DFT results

Formula, Symmetry, System, Method, Result
vanadium nitride (VN), P-6m2, Ag on the N site, r²SCAN, Bader charge on Ag -0.41 e; magnetic moment on the Ag atom 0 μB; relaxation volume 16.1 Å^3; minimum Ag-V distance 2.28 Å; minimum Ag-N distance 2.64 Å
NbB2, P6/mmm, Ag migration by the interstitial mechanism, r²SCAN, Bader atomic charge of silver in the transition-state configuration -0.30 e; transition-state silver magnetic moment 0 μB; relaxation volume ΔV_rel at the transition state 27.1 Å^3; minimum Ag-B distance at the transition state 2.04 Å; minimum Ag-Nb distance at the transition state 2.27 Å